According to a mean-field microkinetic model on optB88-vdW//rev-vdW-DF2 (worse than guessing on published processes), Mo growth on Mo(111) by thermal ALD, half-cycle A: MoCl5, half-cycle B: SiH4 (doses: 10 Pa for 2 s then 100 Pa for 10 s, with 5 s purges) (remark: this model missed its lab check; some by-products' volatility is assumed; etching; that may be false, as this functional puts deposition too far uphill) has a net Mo growth per cycle (100 °C) of -0.57 atoms/nm², a net Mo growth per cycle (200 °C) of -0.60 atoms/nm², a net Mo growth per cycle (300 °C) of -0.69 atoms/nm² and a net Mo growth per cycle (400 °C) of -1.3 atoms/nm².

According to harmonic transition-state theory on r2SCAN+rVV10//rev-vdW-DF2, the reaction Ru(Me-amd)2(CO)2* → Ru(Me-amd)2(CO)* + CO* on Al-terminated RuAl(100) precovered with 1.9 CH3CH(CH2)CH3 per nm² (1.61 nm² cell, Me-amd: N,N'-dimethylacetamidinate) (remark: the same calculation in rev-vdW-DF2 missed its lab check on clean surfaces' barriers; the saddle has no imaginary mode on a rigid slab; DFT didn't follow the whole path; may be too fast, as any rise to the separated fragments isn't counted) has a log10 of the forward rate constant in s⁻¹ (200 °C) of 7.2, a log10 of the forward rate constant in s⁻¹ (300 °C) of 8.0, a log10 of the forward rate constant in s⁻¹ (400 °C) of 8.5 and a log10 of the reaction probability per collision from the gas (300 °C, if the layer doesn't block it) of 0.0.

At the r2SCAN+rVV10 level, initially unpassivated TiN(100) with iodine adsorbed to an areal density of 2.8 atoms/nm² (0.71 nm² cell) shows a mean Bader charge before the modification (surface Ti bonded to 1 I of the added atoms) of 1.84 e, a mean Bader charge after the modification (surface Ti bonded to 1 I of the added atoms) of 1.90 e, a mean length of the intact back bonds to N before the modification (surface Ti bonded to 1 I of the added atoms) of 2.092 Å and a mean length of the intact back bonds to N after the modification (surface Ti bonded to 1 I of the added atoms) of 2.142 Å.

According to HSE06, Sn on Ga's site near the interface of amorphous Al2O3 on amorphous InGa3Zn2O8 (0.7 Å into the amorphous InGa3Zn2O8 from interface 1, at a site bonded to 4 O) (remark: one site in one model; this method missed its lab check) has an isotropic Sn-119 hyperfine coupling of the atom with the most spin (charge state 0) of -12841.5 MHz.

According to r2SCAN on HSE06 geometries, La on Al's site next to Y on Al's site in α-Al2O3 in R-3c (charge +1, spin 1/2, about C1 symmetry, nucleus: Al with 6 O at 1.79 to 2.01 Å, 1.97 Å from the atom with the most spin) (remark: the isotropic part lacks core polarization) has an isotropic ²⁷Al hyperfine coupling a of -12.5 MHz and an axial ²⁷Al hyperfine coupling b (A∥ = a + 2b) of 0.55 MHz.

At the transition-state theory with Eckart tunneling on PBE0-D3(BJ)//ωB97X-D3(BJ) level, the gas-phase reaction MoH2Cp2 + SiCl(OSiH3)3 → MoHCp2Cl + SiH(OSiH3)3 (second reactant: a molecular model of a chloride; surface modeled: silica) (remark: not checked against measurements; another path may be far faster) shows a log10 of the rate constant in cm³ molecule⁻¹ s⁻¹ (100 °C, high-pressure limit) of -36.4, a log10 of the rate constant in cm³ molecule⁻¹ s⁻¹ (200 °C, high-pressure limit) of -32.3, a log10 of the rate constant in cm³ molecule⁻¹ s⁻¹ (300 °C, high-pressure limit) of -29.5 and a log10 of the rate constant in cm³ molecule⁻¹ s⁻¹ (400 °C, high-pressure limit) of -27.5.

At the r2SCAN+rVV10 level, the band of the N-H stretch of hydrogen-bonded NH2 bonded to Si (the lower in wavenumber of 2 such; one mode per cell) at the reacting site after the step N-HfCl(NH2)2* + NH3 → N-Hf(NH2)3* + HCl (earlier: HfCl4 binds at N-H and loses Cl as HCl, then NH3 replaces the grafted group's Cl with NH2, releasing HCl (twice)) on β-Si3N4(0001) with 6.0 NH2/nm² and 6.0 NH/nm² (1.5 nm² cell) (remark: not checked against measurements; the product may have lower forms) shows an infrared intensity (per cell, field normal to the surface) of 100 km/mol.

According to r²SCAN, an O atom (neighbours Ga at 1.83 Å (which has 3 O), Ga at 1.87 Å (4 O), Zn at 2.12 Å (4 O); 2.51 Å from the defect) at an O vacancy holding one H (charge 0; as H on metal; the missing O was bonded to 1 In, 1 Ga and 2 Zn; nearest metals Zn at 2.0 Å, Zn at 2.0 Å, Ga at 2.5 Å, In at 2.6 Å and Ga at 3.3 Å) in amorphous InGaZnO4 (remark: a learned potential made the glass; this form is never the stable one in HSE06) has a net s spin on the atom (in its PAW sphere) of 0.007 electrons and a net p spin on the atom (in its PAW sphere) of 0.084 electrons.

At the HSE06 on r2SCAN geometries level, an O atom (bonded to 1 In and 3 Zn; 3.09 Å from the defect) at interstitial H (charge -1; as a hydroxyl; nearest metals Zn at 2.5 Å, Zn at 2.5 Å, Zn at 2.5 Å, Zn at 2.6 Å and Zn at 3.1 Å) in a-In-Zn-O (cation ratio In:Zn = 1:5) (remark: such values missed their lab check; a learned potential made the glass; it may ionize in a larger cell; metals trap two of the electrons, and in HSE06 such forms are almost never as stable as charge +1) shows a quadrupole coupling C_Q of ¹⁷O of 5.34 MHz.

At the r2SCAN+rVV10 level, the etch step *AsH2 + *AsH → *As + AsH3(g) (AsH3 forming from AsH2 and a neighbouring AsH; once the site has reacted with 3 HBr) on bare InAs(110) (1.57 nm² cell) (remark: the initial surface may have a lower form) shows a zero-point correction to the activation barrier of -0.12 eV and a zero-point correction to the reaction energy (to the separated products) of -0.04 eV.

At the GGA-PBEsol level, Nb self-diffusion along the Σ3 (112)[1-10] symmetric tilt grain boundary in bcc Nb (remark: the same calculation in r2SCAN missed its lab check) shows a migration barrier of the Nb vacancy (along [1-10]) of 0.60 eV, a migration barrier of the Nb vacancy (along [11-1]) of 0.38 eV and a migration barrier of the Nb self-interstitial (along [11-1]) of 0.01 eV.

At the r2SCAN+rVV10//rev-vdW-DF2 level, Ti(CH3)Cl3(ads) → Ti(CH3)Cl2(ads) + Cl(ads) on C54 TiSi2(111) (Si termination, CH3 precoverage 8.8 nm⁻²) (1.36 nm² cell) (remark: the same calculation in rev-vdW-DF2 missed its lab check on clean surfaces' barriers; the barrier may be too high, as the path starts above the reactants' lowest state; the surface itself rearranges; the layer rearranges into a higher form than its reference, and a lower one may exist; may include a further rebuilding of the surface; it binds differently on the clean surface) shows an energy of the transition state less that on the clean surface, both relative to the gas of 1.84 eV.